Simulation summary

bare tungsten(110), reaction [C6H6N]* + HfCp2Cl2 → Cl* + [C6H6N]Hf(C5H5)2Cl* (HfCp2Cl2 = dichlorobis(cyclopentadienyl)hafnium) at a full inhibitor layer of aniline (bound by aniline → C6H6N* + ½ H2; 2.7 per nm²), 1.48 nm² supercell | rev-vdW-DF2//r2SCAN+rVV10 (remark: not checked against measurements) | ΔE_rxn (separated reactants → adsorbed products) -0.68 eV